DFT results

Crystal & Symmetry & System & Functional & Remark & Result \\
\hline
CdB₂O₄ (cadmium metaborate) & #66 & - & r2SCAN & - & computed band gap Eg 3.71 eV \\
Ir₂NpSi₂ & #129 & +0.75% strain applied along the [001] axis & PET-OMat-S (machine-learned potential) & not the ground state & lowest optical-branch frequency at the BZ center (negative for an imaginary mode) 59.04 cm⁻¹ \\
Pd₃Fe & #59 & +−+− spin arrangement & PBEsol & - & average nearest-neighbour interatomic distance 2.685 Å \\
CuRhMg₅ & #123 & - & TM & - & formation enthalpy -0.05 eV per atom \\